Calculated properties

According to PET-OMAD-S (machine-learned potential), K2C4N4IBr [C2/m] (remark: doubtful: the cell and its end members may not have kept one structure) has an energy of mixing from KC2N2I and KC2N2Br in the C2/m structure of 0.441 meV/atom.